Task: estimate the GGA-PBEsol result for the (100) GaSb surface (I-4m2, No. 119) (5.5 Å film) (remark: doubtful).
Answer: electronic DOS in a window of about ±0.2 eV centered on the Fermi energy 0.368 states/eV per atom

Task: estimate the r²SCAN result for As replacing S (next to 2 Ag and 2 Pt) in Pt2AgS4 (P2/m, No. 10) (1 in 16).
Answer: total spin moment m_s of the cell 1 Bohr magnetons and largest single-site spin moment (m_max) 0.319 Bohr magnetons